Calculated properties

- C6O3N6 (space group P21): HSE06+D3 formation energy 0.3 eV/atom